DFT results

tetragonal Cd₂Zn₃Se₅ [I4̄m2], +3.6% biaxial strain in the (001) plane by DFT (PBEsol) => hole eff. mass (directional harmonic avg.) 0.178 mₑ, strain-induced change in total energy 11.28 meV atom⁻¹, mean in-plane stress (negative in compression) 1.989 GPa
rhombohedral LiLa₂NbO₆ [R3] by BEEF-vdW => hole eff. mass (directional harmonic avg.) 1.548 mₑ
C6H8N2O2Se [P21/c] by HSE06+D3(BJ) (remark: doubtful) => hole eff. mass (directional harmonic avg.) 4.452 mₑ
monoclinic Ga₂SeSTe [Cc], +3% shear strain between [010] and [001] by r2SCAN meta-GGA => hole eff. mass (directional harmonic avg.) 0.540 mₑ, median photon energy hν for optical transitions 5.379 eV, strain-induced change in total energy 1.861 meV atom⁻¹, shear stress 0.698 GPa
Rb3K2AuSb2 [R-3m] by r²SCAN+SOC => hole eff. mass (directional harmonic avg.) 0.830 mₑ
triclinic BeAg₂GeTe₃S [P1] by DFT (PBEsol) => hole eff. mass (directional harmonic avg.) 0.180 mₑ, median photon energy hν for optical transitions 3.019 eV
trigonal Ag₂C₂N₂TeSe [P3m1] by DFT (PBEsol) => hole eff. mass (directional harmonic avg.) 0.444 mₑ
triclinic C₄H₅NO₄S [P1̄], +1% biaxial strain in the (100) plane by rVV10 => hole eff. mass (directional harmonic avg.) 4.307 mₑ, strain-induced change in total energy 0.060 meV atom⁻¹, mean in-plane stress (negative in compression) 0.107 GPa
rhombohedral In₃Al₂P₅ [R3m], -3% biaxial strain in the (11-20) plane by r2SCAN meta-GGA => hole eff. mass (directional harmonic avg.) 0.296 mₑ, strain-induced change in total energy 20.89 meV atom⁻¹, mean in-plane stress (negative in compression) -4.775 GPa
C6H8O4 [P1] by rVV10 (remark: doubtful) => hole eff. mass (directional harmonic avg.) 4.841 mₑ
tetragonal Ca₄Zr₃O₁₀ [I4/mmm], at 4 GPa by r²SCAN+rVV10 => hole eff. mass (directional harmonic avg.) 1.355 mₑ
tetragonal Ba₃Hf₂S₇ [I4/mmm], +1.2% shear strain between [110] and [001] by DFT (PBEsol) => hole eff. mass (directional harmonic avg.) 0.757 mₑ, strain-induced change in total energy 0.281 meV atom⁻¹, shear stress 0.294 GPa
ScIn3S6 [R-3] by DFT (PBEsol) (remark: doubtful) => hole eff. mass (directional harmonic avg.) 0.876 mₑ
C4H8N2O4 [C2/m], +3.6% shear strain between [100] and [010] by rVV10 (remark: doubtful) => hole eff. mass (directional harmonic avg.) 5.429 mₑ
tetragonal CsRbK₂Ca₄Bi₄ [I4mm] by DFT (PBEsol) => hole eff. mass (directional harmonic avg.) 2.289 mₑ
ZnNbVO6 [Cm], -1% uniaxial strain along [100] by DFT-LDA => hole eff. mass (directional harmonic avg.) 1.617 mₑ